Computed values

ordered Ga₀.₂₅Al₀.₇₅N in Pm, monoclinic, Si_Al center (site 3 of 3), 1 in 12 by DFT-PBEsol => lattice constant a 5.077 Å, lattice constant b 3.129 Å, lattice constant c 5.409 Å, mean distance from the doped site to its 4 nearest neighbours 1.789 Å, change in volume per atom 0.484 %